DFT results

[DFT-HSE06] ordered GeZr0.5Ti0.5O4 (Cmm2), same cell size and shape as Hf2ZrTiO8: mean nearest-neighbour distance = 1.917 angstrom, mean distance between the germanium site and the 6 closest atoms = 1.998 angstrom
[DFT-r2SCAN] SiB (R3m), same cell size and shape as AlB: mean density of states in a window of roughly ±0.2 eV centred on EF = 0.246 states/eV per atom, mean Fermi speed = 13.21 10⁵ m/s, orientationally averaged unscreened plasma frequency = 10.63 eV, Drude ħω_p (ab-plane component) = 10.38 eV, bare c-axis plasma frequency ωp,c = 11.13 eV, direction-averaged ρλ = 6.336 10⁻¹⁶ Ω m²
[GFN1-xTB (tight binding)] Ga2Al2In3P7 (Imm2): average volume per atom = 23.5 Å³ per atom
[r²SCAN+SOC] SrRu2S4O2 (C2), biaxial ε∥ = +2%, (001) plane: mean density of states in a window of roughly ±0.2 eV centred on EF = 0.447 states/eV per atom, E_strained − E_unstrained = 7.885 meV per atom, mean in-plane stress (negative in compression) = 3.318 GPa
[GFN1-xTB (tight binding)] Ga3BP4 (Amm2): bulk modulus K = 83 GPa
[DFT-r2SCAN] CrCo2Ni2 (C2/m) (remark: doubtful): formation energy per atom = 0.10 eV atom⁻¹
[optB86b-vdW] Ta4Pd (I4/mmm): mean density of states in a window of roughly ±0.2 eV centred on EF = 1.020 states/eV per atom
[DFT-PBEsol] Y2ScSi6 (P6/mmm): average volume per atom = 18.0 Å³ per atom